Computed values

Calculations on BaRuSi (barium ruthenium silicide) (space group P4/nmm) with r2SCAN meta-GGA yield a reflectance (450 nm) of 38 %, a reflectance (550 nm) of 32 %, a reflectance (633 nm) of 31 % and a reflectance (650 nm) of 31 %. Calculations on MoTe$_3$SeBr (space group P$\bar{1}$) with r2SCAN+rVV10 yield a mean Bader basin volume (Mo) of 14.5 Å³, a mean Bader basin volume (Te) of 32.6 Å³, a mean Bader basin volume (Se) of 29.2 Å³ and a mean Bader basin volume (Br) of 34.3 Å³. Calculations on Hf$_2$CBi (space group P6$_3$/mmc) with r2SCAN meta-GGA yield a width of hyperbolic range of 0.00 eV and a mean interband ε2 from 800 to 2500 nm of 28. Calculations on K$_2$PbI$_2$F$_2$ (space group I4/mmm) with r2SCAN+rVV10 yield a distance to the next valence band of 0.86 eV.